Computed values

With HSE06, we obtain for HfGe$_2$Si$_3$N$_8$ in Cc, no. 9 an electron band mass of 0.42 m₀.
With r²SCAN, we obtain for Ba3RhC3N3 in P63/m (at 4 GPa) an electron band mass of 0.70 m₀.
With vdW-DF-cx, we obtain for Hf$_3$S$_5$Te in P31m, no. 157 an electron band mass of 0.51 m₀.
Calculations on PtS (platinum(II) sulfide) in P4$_2$/m, no. 84 (+1.5% [100]/[001] shear strain) with r²SCAN yield an electron band mass of 0.71 m₀.
Calculations on C$_9$H$_3$BCl$_4$F$_2$N$_2$ in P$\bar{1}$, no. 2 with LDA (remark: doubtful) yield an electron band mass of 3.53 m₀.
Calculations on Mg$_6$STe$_5$ in P3m1, no. 156 with GGA-PBEsol yield an electron band mass of 0.24 m₀.
Calculations on InGaAl3P5 in R3m (+1.2% biaxial strain in the (0001) plane) with r²SCAN yield an electron band mass of 0.36 m₀.
With r2SCAN+D3(BJ), we obtain for Zn$_3$Cd$_5$Se$_6$Te$_2$ in R3m, no. 160 (remark: doubtful: the gap is so narrow that the bands may be inverted) an electron band mass of 0.09 m₀.